DFT results

1. Si(NCO)4 adsorbed on α-cristobalite SiO2(101) with 4.9 single silanols per nm², coverage 0.61 per nm², intact: r2SCAN+rVV10 O-H(surf)···O hydrogen bond length (shortest, H···O) 1.94 Å, largest Si-N bond length change, adsorbed minus free molecule -0.014 Å, largest C-N bond length change, adsorbed minus free molecule -0.011 Å